Calculated properties

ZnV3O8 in No. 15 by r2SCAN+U → net magnetic moment 0.08 μB per atom
CsHf3ZrN5 in No. 186 by r2SCAN+rVV10 → volume 13.7 Å³ per atom
Ni2PdIrO8 in No. 35 by r²SCAN → density 7.65 g/cm³, energy above competing phases 38 meV/atom, cohesive energy 4.39 eV/atom, states at Fermi level 0.38 per eV per atom
CsAgTeS3 in No. 14 by r2SCAN+rVV10 → density 4.43 g/cm³, energy above competing phases -30 meV/atom, cohesive energy 3.15 eV/atom
Na6Sr4CaCdIn6O18 in No. 5 by r²SCAN → density 5.57 g/cm³, cohesive energy 4.42 eV/atom
Cs2Ag7Cd8 in No. 147 by r2SCAN+rVV10 → volume 28.1 Å³ per atom
SrLa2ZnO5 in No. 140, ion: O, by: vacancy, directions: 3 by r2SCAN (on a learned potential's structures, which DFT didn't relax again where its forces were small, with any size correction from that potential's own relaxations) (remark: here with no correction for the supercell's size) → migration barrier for O by vacancies in all three directions 0.85 eV
CrCoP in P-62m by r²SCAN → calculated band gap 0.00 eV
Hf2BBi2 in No. 164 by revTPSS → net magnetic moment 0.00 μB per atom
KW5ReAsTe7 in No. 1 by r²SCAN → volume 25.9 Å³ per atom
Ac2Ti3O9 in No. 164, ion: Cu, by: interstitial, directions: 1 by r2SCAN (on a learned potential's structures, which DFT didn't relax again where its forces were small, with any size correction from that potential's own relaxations) → migration barrier for interstitial Cu along the easiest path 4.04 eV
Mg6Ni3CdZn2Sb3Te6 in No. 156 by r2SCAN+rVV10 → shear modulus 30 GPa, Young's modulus 78 GPa
ScZr2Pt2 in No. 139 by GGA-PBEsol → mean surface energy of the equilibrium shape 1.60 J/m², flatness of the equilibrium shape 1.08, elongation of the equilibrium shape 1, sphericity of the equilibrium shape 0.93, formation energy of a 5 nm particle -0.681 eV per atom
CdZnPBr in No. 33 by r2SCAN+rVV10 → volume 26.1 Å³ per atom
W2MoGeSi5 in No. 42 by r²SCAN → density 9.14 g/cm³, energy above competing phases 31 meV/atom, cohesive energy 5.70 eV/atom, states at Fermi level 0.07 per eV per atom
NaTh2P3 in No. 71 by the study of doping limits (r2SCAN, against HSE06's band edges) → p-type doping limit above the valence-band top 0.70 eV, n-type doping limit below the conduction-band bottom -0.83 eV